## ordered SrGa1.5Al0.5 (P-6m2, No. 187)
r2SCAN meta-GGA results
unscreened plasma energy of the conduction electrons: 3.68 eV
lowest principal unscreened plasma frequency: 2.55 eV
lowest plasmon energy ħω_pl: 11.68 eV
plasmonic quality factor −ε_1/ε_2 at 633 nm: 0.20
total solar absorptance of an opaque surface: 52 %
T_vis of a 10 nm film: 45 %

## NbNiRu (Amm2, No. 38)
r2SCAN meta-GGA results
unscreened plasma energy of the conduction electrons: 3.55 eV
lowest principal unscreened plasma frequency: 2.90 eV
lowest plasmon energy ħω_pl: 22.74 eV
total solar absorptance of an opaque surface: 35 %
T_vis of a 10 nm film: 10 %
spectral width of the indefinite-permittivity range: 0.00 eV

## RhZr (Cmcm, No. 63)
r2SCAN meta-GGA results
unscreened plasma energy of the conduction electrons: 4.49 eV
lowest principal unscreened plasma frequency: 3.43 eV
lowest plasmon energy ħω_pl: 10.26 eV
total solar absorptance of an opaque surface: 43 %
T_vis of a 10 nm film: 21 %
spectral width of the indefinite-permittivity range: 0.00 eV

## Mo2Ta (P-3m1, No. 164)
r2SCAN meta-GGA results
unscreened plasma energy of the conduction electrons: 7.30 eV
lowest principal unscreened plasma frequency: 7.01 eV
lowest plasmon energy ħω_pl: 11.39 eV
plasmonic quality factor −ε_1/ε_2 at 633 nm: 0.08
total solar absorptance of an opaque surface: 34 %
T_vis of a 10 nm film: 18 %